Calculated properties

We ran r²SCAN with HSE06 band edges on a native yttrium interstitial in 4M-yttrium selenide fluoride (under the most favorable growth conditions for the defect) and found that its defect formation energy ΔHD,q (q = -3, EF = EV) is 13.48 eV.
We ran r²SCAN+rVV10 on a neutral C vacancy in CH3CsN2O (P212121) (C-rich) and found that its formation energy is 3.02 eV.
When a pair made of a substitutional magnesium impurity at the hafnium site and a substitutional lanthanum impurity at the zirconium site in monoclinic hafnium zirconate (Pc, no. 7) (ordered alloy phase) is calculated with DFT-r2SCAN (remark: the host may rearrange around La_Zr–Mg_Hf(+2); the host may rearrange around La_Zr(+1); the host may rearrange around Mg_Hf(+1); a lower state of Mg_Hf(+1) may be missing), the pairing energy for (La_Zr-Mg_Hf)^{••} from La_Zr^{•} + Mg_Hf^{•} (positive if bound) is 1.03 eV.
When a (110) slab of orthorhombic MgHg3Te4 (Pmn21, no. 31) (top layer HgTe, then HgTe, HgTe and MgTe, from the bulk band edges) is calculated with r²SCAN+rVV10, the IP is 5.31 eV.